Computed values

LAK on r²SCAN geometries run on amorphous InGaZnO4 of low density (5.24 g/cm³), O atom (bonded to 1 Ga and 2 Zn; 2.88 Å from the defect) at interstitial H (charge +1; as a hydroxyl; nearest metals Zn at 2.6 Å, In at 2.6 Å, In at 2.7 Å, Zn at 2.9 Å and Zn at 3.1 Å) (remark: such values missed their lab check; a learned potential made the glass) finished: electric quadrupole coupling constant C_Q of the O-17 nucleus = -4.26 MHz